Calculated properties

1. CuAu-ordered InAgSe2 (space group #115), (110) plane strained biaxially by +3%: PBEsol energy difference ΔE with respect to the unstrained lattice 5.384 meV atom⁻¹, mean biaxial stress (tension positive) 1.101 GPa
2. B1 AgCl, (111) plane strained biaxially by +2.4%: PBE+D3(BJ) energy difference ΔE with respect to the unstrained lattice 1.487 meV atom⁻¹, mean biaxial stress (tension positive) 0.472 GPa